HSE06 ΔSCF on r2SCAN+rVV10 geometries predicts that a Cl atom (in C2H7Cl2HfN2; bonded to Hf; accepting an H bond from O; one of 2 alike) of the adsorbed product of the step O-HfCl3* + Me2NNH2 → O-HfCl2(NHNMe2)* + HCl (earlier: HfCl4 binds at O-H and loses Cl as HCl) on hydroxylated α-cristobalite SiO2(101) (single silanols, 4.9 OH/nm²) (surface coverage 0.61 nm⁻²) (remark: not checked against measurements; the product may have lower forms) has a chemical shift ΔE_b of the chlorine 2p3/2 binding energy relative to chlorine bonded to hafnium in HfCl4 vapour of -1.55 eV.